Relaxed structures from a DFT study of SiH3(NiPr2) adsorbed on bare TiN(111), ending in Ti

They can include metastable forms and reference structures, such as a clean host or a free molecule. Learned potentials proposed many of the starting structures, and made any amorphous part.

A slab (C6H17N37O12SiTi48), relaxed in vdW-DF2 with the first 48 atoms held:
121
Lattice="10.6041 0 0 -5.3021 9.1834 0 0 0 29.7192" pbc="T T F"
O 1.768 0 5.124
O 7.069 0 5.124
O -0.883 1.531 5.124
O 4.418 1.531 5.124
O 1.768 3.061 5.124
O 7.069 3.061 5.124
O -0.883 4.592 5.124
O 4.418 4.592 5.124
O -3.535 6.122 5.124
O 1.768 6.122 5.124
O -0.883 7.653 5.124
O 4.418 7.653 5.124
Ti 3.534 0 6.098
Ti 8.837 0 6.098
Ti 0.883 1.531 6.098
Ti 6.186 1.531 6.098
Ti -1.768 3.061 6.098
Ti 3.534 3.061 6.098
Ti 0.883 4.592 6.098
Ti 6.186 4.592 6.098
Ti -1.768 6.122 6.098
Ti 3.534 6.122 6.098
Ti -4.418 7.653 6.098
Ti 0.883 7.653 6.098
N 0 0 7.348
N 5.302 0 7.348
N 2.651 1.531 7.348
N 7.953 1.531 7.348
N 0 3.061 7.348
N 5.302 3.061 7.348
N -2.651 4.592 7.348
N 2.651 4.592 7.348
N 0 6.122 7.348
N 5.302 6.122 7.348
N -2.651 7.653 7.348
N 2.651 7.653 7.348
Ti 1.768 0 8.597
Ti 7.069 0 8.597
Ti -0.883 1.531 8.597
Ti 4.418 1.531 8.597
Ti 1.768 3.061 8.597
Ti 7.069 3.061 8.597
Ti -0.883 4.592 8.597
Ti 4.418 4.592 8.597
Ti -3.535 6.122 8.597
Ti 1.768 6.122 8.597
Ti -0.883 7.653 8.597
Ti 4.418 7.653 8.597
N 3.532 0.004 9.865
N 8.838 0.006 9.857
N 0.888 1.536 9.864
N 6.177 1.532 9.855
N -1.762 3.068 9.861
N 3.532 3.064 9.866
N 0.886 4.594 9.869
N 6.189 4.593 9.862
N -1.761 6.119 9.868
N 3.538 6.127 9.861
N 0.883 7.65 9.865
N -4.413 7.656 9.857
Ti 0.018 0 11.137
Ti 5.29 0.002 11.137
Ti 2.652 1.524 11.148
Ti 7.928 1.536 11.112
Ti 0.008 3.082 11.148
Ti 5.3 3.067 11.131
Ti -2.649 4.59 11.141
Ti 2.653 4.612 11.135
Ti 5.307 6.131 11.113
Ti -2.651 7.644 11.127
Ti 2.663 7.667 11.123
Ti 0.007 6.101 11.157
N -0.883 1.537 12.291
N 1.761 0.02 12.407
N 7.072 0.009 12.39
N 4.423 1.539 12.384
N 1.764 3.05 12.361
N 7.078 3.05 12.391
N -0.874 4.592 12.437
N 4.421 4.59 12.387
N -3.52 6.119 12.397
N 1.754 6.125 12.397
N -0.869 7.645 12.393
N 4.415 7.693 12.364
Ti 8.857 0.068 13.524
Ti 6.176 1.533 13.499
Ti -1.74 3.032 13.518
Ti 6.189 4.585 13.504
Ti -1.756 6.141 13.543
Ti 3.561 6.141 13.489
Ti 6.173 7.62 13.504
Ti 0.916 7.667 13.506
Ti -1.799 9.147 13.523
Ti 3.493 3.047 13.567
Ti 0.94 4.525 13.636
Ti 0.84 1.514 13.665
H 2.71 4.715 14.448
H 5.301 6.098 14.493
H 9.586 1.585 14.624
H 3.516 0.813 15.268
C -2.807 7.968 15.28
H 3.398 2.866 15.542
H -3.88 7.785 15.528
Si 1.811 2.95 15.774
H -2.271 7.167 15.815
C 2.825 0.177 15.914
N 1.587 1.062 16.024
H 4.23 9.134 16.264
H 9.45 1.623 16.851
H -0.693 8.661 16.901
C 9.838 0.627 17.066
C 3.716 0.044 17.176
C 0.757 0.627 17.26
H -4.258 8.772 17.445
H 4.036 1.024 17.536
H 9.372 0.273 17.99
H -2.094 8.693 17.98
C 1.093 1.449 18.532
H 0.663 2.45 18.468
H 2.164 1.554 18.696
H 0.662 0.949 19.404
